Simulation summary

crystal  symmetry  system  theory  remark  isotropic ¹³⁹La hyperfine coupling a [MHz]  axial ¹³⁹La hyperfine coupling b (A∥ = a + 2b) [MHz]
hexagonal La₂O₃  -  N on the O site next to interstitial H (N_O–Hᵢ), charge -1, spin 1/2, on the O site with 6 La at a mean 2.73 Å, about C3v symmetry, nucleus: La with 7 O at 2.33 to 2.75 Å, 5.87 Å from the atom with the most spin, mean of 3 alike  DD-PBE0 on HSE06 geometries  hardly checked against measurements for such a metal; this charge is never the stable one; the orbital term is left out, and may be large; the isotropic part lacks core polarization  12.4  -0.25
ordered Hf₀.₅Zr₀.₅O₂  Pc, no. 7  La on the Zr site next to Ti on the Hf site (LaZr–TiHf), polar orthorhombic phase, Hf and Zr in alternate (001) planes, charge 0, spin 1/2, about C1 symmetry, nucleus: La with 8 O at 2.31 to 2.82 Å, part of the defect, 4.44 Å from the atom with the most spin  DD-PBE0 on HSE06 geometries  a lower, rearranged state exists; the isotropic part lacks core polarization  63.4  26.9